{"formula": "a free-standing (010) film of 6 cation layers cut from monoclinic (P21/c) ZrO2", "case": "with 1 H2O taken up on each face per 27 Å² cell", "xc": "LDA on r2SCAN+rVV10 geometries", "remark": "not checked against measurements", "energy with respect to the bulk monoclinic (P21/c) phase and isolated H2O at 0 K [meV per cation]": 154.9}
{"formula": "a free-standing (100) film of 6 cation layers cut from non-polar orthorhombic (Pbcn) HfO2", "case": "indexed on a 4.9 × 5.7 × 5.2 Å cell, with 1 H2O taken up on each face per 30 Å² cell", "xc": "r2SCAN on r2SCAN+rVV10 geometries", "remark": "not checked against measurements", "energy with respect to the bulk monoclinic (P21/c) phase and isolated H2O at 0 K [meV per cation]": 390.0, "energy of the parent bulk crystal relative to the bulk monoclinic (P21/c) phase [meV per cation]": 92.7}